Calculated properties

[r²SCAN+U] Sr3Co2O5Cl2 (Fmmm): formation energy per atom = -2.3 eV per atom
[r2SCAN] La2SeS2 (Pnma): formation energy per atom = -2.4 eV per atom
[r2SCAN] AcNi2Al5 (Immm): formation energy per atom = -0.6 eV per atom
[r2SCAN] Sr3La2Mn2O9 (I4mm): formation energy per atom = -3.0 eV per atom
[r2SCAN] Te2SO7 (Pmn21): formation energy per atom = -1.2 eV per atom
[r²SCAN+U] Sr2CoO4 (I4/mmm): formation energy per atom = -2.3 eV per atom
[r2SCAN] Tl2MgZnF6 (P4/mmm): formation energy per atom = -2.7 eV per atom
[r²SCAN+rVV10] Rb2ZrSe6 (P3): formation energy per atom = -1.0 eV per atom
[PBE] AgF4 (I41md): formation energy per atom = -0.8 eV per atom
[vdW-DF-cx] Tl2PbSb2O5 (Cm), no spin: formation energy per atom = -1.1 eV per atom
[r2SCAN] MgPtCd4 (F-43m): formation energy per atom = 0.0 eV per atom
[PBE] SmCo2Ge2 (I4/mmm): formation energy per atom = -0.6 eV per atom
[r²SCAN+rVV10] Ni2FeCl7 (P1): formation energy per atom = -1.1 eV per atom
[r2SCAN] Rb2KIrO6 (I4/m): formation energy per atom = -1.1 eV per atom
[r2SCAN] YMg2B6 (Pmma): formation energy per atom = -0.4 eV per atom
[r2SCAN] CaZr3Co2Si4 (Cm): formation energy per atom = -0.7 eV per atom